Formula  Space group  Case  Method  Result  experiment
Nb3Te5Se  Cm  -  GGA-PBE  N(E) within ~0.2 eV of EF 0.606 states/eV per atom  -
hexagonal MoIr  P-6m2, No. 187  -  r²SCAN  N(E) within ~0.2 eV of EF 0.747 states/eV per atom; Fermi-surface average of vF 6.000 10⁵ m/s; energy per atom referenced to the P-3m1 structure -320.6 meV atom⁻¹  -
Sn3SiGe4  R3  +1% biaxial strain in the (0001) plane  r²SCAN  mean atomic volume 25 A^3/atom  -
D03-ordered Fe3Al  -  constrained to the Fe3Ga lattice  r²SCAN  net magnetic moment μ 1.9 μ_B/atom  unstrained Fe3Al (Fm-3m): saturation moment per atom = 1.3 μB
orthorhombic NaLiTa2O6  Amm2, No. 38  -  GGA-PBE  mean atomic volume 13 A^3/atom  -
monoclinic TiSiGe  C2/m, No. 12  -  PET-OMat-S (machine-learned potential)  mean atomic volume 15 A^3/atom  -
tetragonal Ba2HfVO6  P4/mmm, No. 123  -  GGA-PBE  net magnetic moment μ 0.1 μ_B/atom  -
orthorhombic SiS2  Ibam, No. 72  -  HSE  computed E_gap 3.7 eV  -
hcp Li  P63/mmc, No. 194  -1% axial strain in the [11-20] direction  MEAM (force field)  lowest optical phonon frequency at Γ (imaginary shown as negative) 123.6 cm⁻¹  -
rhombohedral PbZn2I6  R3m, No. 160  -  MACE-MPA-0+D3(BJ) (machine-learned potential)  elastic stiffness coefficient c44 7.37 GPa; Poisson's ratio (Hill) 0.299  -
tetragonal WSe3  P4/nmm, No. 129  -  GGA-PBEsol  mean atomic volume 33 A^3/atom  -
Y2ScGaN4  R-3m  -  GGA-PBE  hole effective mass mh* harmonically averaged over directions 0.566 m₀  -